First-principles data

According to DD-r2SCAN, O_N–V_Ga in wurtzite GaN in P6_3mc, no. 186 (total magnetic moment 1 μB for q = -1 and 0 μB for q = -2) has an offset ΔQ of the potential energy curve minima for charge states -1 and -2 of 1.71 amu^½ Å and a max. atomic displacement, -1/-2 of 0.11 Å. At the r2SCAN level, an O atom (bonded to 4 In; 2.76 Å from the defect) at an O vacancy holding one H (charge -1; as H on metal; the missing O was bonded to 4 In; nearest metals In at 1.6 Å, In at 2.0 Å, In at 2.3 Å, In at 2.7 Å and In at 3.8 Å) in amorphous In-Ga-Zn-O (In:Ga:Zn = 4:1:1) (remark: such values missed their lab check; a learned potential made the glass; it may ionize in a larger cell; metals trap two of the electrons, and in HSE06 such forms are almost never as stable as charge +1) shows an electric quadrupole coupling constant C_Q of the O-17 nucleus of 3.15 MHz and an asymmetry η_Q of the quadrupole coupling tensor of 0.58.